First-principles data

crystal & space group & system & functional & result & experiment \\
\hline
cubic ordered In0.75Al0.25N & P-43m & - & PBEsol on HSE06 bands with spin–orbit coupling & 300 K electron mobility averaged over x, y and z 1703 cm² V⁻¹ s⁻¹; 300 K electron mobility averaged within the strain plane 1703 cm² V⁻¹ s⁻¹; 300 K electron mobility, perpendicular to the plane of strain 1703 cm² V⁻¹ s⁻¹; directionally averaged hole mobility at 300 K 18.37 cm² V⁻¹ s⁻¹; mean mobility of holes parallel to the strained plane at 300 K 18.37 cm² V⁻¹ s⁻¹; out-of-plane hole mobility at 300 K (normal to the strain plane) 18.37 cm² V⁻¹ s⁻¹ & In0.75Al0.25N (alloy, P63mc): electron mobility = 2 cm²/(V s) (film, 8e+19 carriers per cm³) \\
trigonal Ba2CaTe3 & P-3m1 & - & PBEsol on HSE06 bands with spin–orbit coupling & 300 K electron mobility averaged over x, y and z 57.46 cm² V⁻¹ s⁻¹; 300 K electron mobility parallel to the basal plane 57.17 cm² V⁻¹ s⁻¹; electron mobility μ_e in the c direction at 300 K 58.03 cm² V⁻¹ s⁻¹; directionally averaged hole mobility at 300 K 44.68 cm² V⁻¹ s⁻¹; mobility of holes parallel to the basal plane at T = 300 K 41.05 cm² V⁻¹ s⁻¹; 300 K hole mobility along the crystallographic c axis 51.92 cm² V⁻¹ s⁻¹ & - \\
tetragonal LiZn2AlO4 & I-42m & - & PBEsol on HSE06 bands with spin–orbit coupling & 300 K electron mobility averaged over x, y and z 149.9 cm² V⁻¹ s⁻¹; 300 K electron mobility parallel to the basal plane 146.2 cm² V⁻¹ s⁻¹; electron mobility μ_e in the c direction at 300 K 157.3 cm² V⁻¹ s⁻¹ & - \\
hexagonal MoN2 & P-6m2 & +0.75% equibiaxial strain in (0001) & PBEsol on HSE06 bands with spin–orbit coupling & 300 K electron mobility averaged over x, y and z 866.3 cm² V⁻¹ s⁻¹; 300 K electron mobility averaged within the strain plane 1022 cm² V⁻¹ s⁻¹; 300 K electron mobility, perpendicular to the plane of strain 555.0 cm² V⁻¹ s⁻¹; directionally averaged hole mobility at 300 K 2782 cm² V⁻¹ s⁻¹; mean mobility of holes parallel to the strained plane at 300 K 1865 cm² V⁻¹ s⁻¹; out-of-plane hole mobility at 300 K (normal to the strain plane) 4617 cm² V⁻¹ s⁻¹ & - \\